Simulation summary

formula, symmetry, case, method, remark, result
NiSi, #62, "As_Si–C_Ni pair with C off-center, MnP-type structure, 96-site supercell, pair separation 3.41 Å, ideal site separation 3.93 Å, 1 shared host neighbour(s), C coordinated by 4 Si and 1 Ni", r²SCAN, "not checked against measurements; may include binding to the vacancy beside C; the interaction reaches far, so further shells and periodic images may matter", binding energy (positive if they attract) 0.135 eV
Ru, #194, "Mn_Ru-H_i pair, supercell of 96 sites, pair distance 3.30 Å, 3 shared host neighbours, H with 6 neighbouring Ru", RPBE on rescaled r2SCAN geometries, not checked against measurements; the functionals find different magnetic states, binding energy (positive if they attract) 0.023 eV
Cu, #225, "Ge_Cu-O_i pair, supercell of 108 sites, pair distance 3.23 Å, 3 shared host neighbours, O with 6 neighbouring Cu", PBEsol on rescaled r2SCAN geometries, not checked against measurements; may not be converged with the k-mesh, binding energy (positive if they attract) -0.011 eV
Mo, #229, "O_i–S_Mo defect pair, 108-site cell, d_pair = 4.09 Å, 1 host neighbor in common, CN(O–Mo) = 5", PBEsol on rescaled r2SCAN geometries, "not checked against measurements; the interaction reaches far, so further shells and periodic images may matter", binding energy (positive if they attract) 0.613 eV
"single Ca atom on free-standing monolayer 1H-MoSe2 with a V_MoSe3 vacancy complex (one Mo and three neighbouring Se, cut from the upper face)", -, -, r2SCAN+rVV10, this method missed its lab check, "binding energy (at its deepest site, against the free atom, positive if bound) 4.33 eV; energy relative to bulk Ca (at its deepest site) -2.10 eV; energy relative to an adatom on the pristine sheet (at its deepest site) -2.91 eV"